DFT (r2SCAN) predicts that NdAu2Ge2 in I4/mmm has an avg. Bader vol. (Nd) of 20.8 Å3, an avg. Bader vol. (Au) of 22.3 Å3 and an avg. Bader vol. (Ge) of 18.2 Å3.
DFT (r2SCAN) predicts that Pd8As2Te in C2/m has an avg. Bader vol. (Pd) of 16.1 Å3, an avg. Bader vol. (As) of 13.9 Å3 and an avg. Bader vol. (Te) of 20.4 Å3.
r2SCAN+rVV10 gives C17H15N3S2 in P-1 an avg. Bader vol. (C) of 10.3 Å3, an avg. Bader vol. (H) of 6.3 Å3, an avg. Bader vol. (N) of 13.0 Å3 and an avg. Bader vol. (S) of 28.4 Å3.
r2SCAN+rVV10 gives CsScP2SeS6 in C2 an avg. Bader vol. (Cs) of 37.8 Å3, an avg. Bader vol. (Sc) of 10.3 Å3, an avg. Bader vol. (P) of 10.8 Å3, an avg. Bader vol. (Se) of 29.0 Å3 and an avg. Bader vol. (S) of 31.7 Å3.
r2SCAN+rVV10 predicts that Rb2CeI4Br2 in C2/m has an avg. Bader vol. (Rb) of 31.1 Å3, an avg. Bader vol. (Ce) of 19.6 Å3, an avg. Bader vol. (I) of 51.3 Å3 and an avg. Bader vol. (Br) of 40.3 Å3.
r2SCAN+rVV10 gives Ba6As2P in P2_1/c an avg. Bader vol. (Ba) of 41.6 Å3, an avg. Bader vol. (As) of 50.0 Å3 and an avg. Bader vol. (P) of 43.7 Å3.
r2SCAN+rVV10 predicts that Mg5InBi4 in C2/m has an avg. Bader vol. (Mg) of 8.9 Å3, an avg. Bader vol. (In) of 26.7 Å3 and an avg. Bader vol. (Bi) of 55.5 Å3.
r2SCAN+U predicts that RbTl2UI8 in P-1 has an avg. Bader vol. (Rb) of 31.8 Å3, an avg. Bader vol. (Tl) of 37.5 Å3, an avg. Bader vol. (U) of 20.8 Å3 and an avg. Bader vol. (I) of 53.6 Å3.
r2SCAN+rVV10 gives Sr8P5F in I-4 an avg. Bader vol. (Sr) of 20.5 Å3, an avg. Bader vol. (P) of 39.7 Å3 and an avg. Bader vol. (F) of 21.8 Å3.
DFT (r2SCAN) gives Hf3C2N in P-3m1 an avg. Bader vol. (Hf) of 11.0 Å3, an avg. Bader vol. (C) of 13.7 Å3 and an avg. Bader vol. (N) of 12.9 Å3.
DFT (r2SCAN) gives Fe3RhPd4 in Pmma an avg. Bader vol. (Fe) of 11.0 Å3, an avg. Bader vol. (Rh) of 15.2 Å3 and an avg. Bader vol. (Pd) of 15.8 Å3.
DFT (r2SCAN) predicts that TaRh2Zn in Fm-3m has an avg. Bader vol. (Ta) of 12.8 Å3, an avg. Bader vol. (Rh) of 17.2 Å3 and an avg. Bader vol. (Zn) of 11.2 Å3.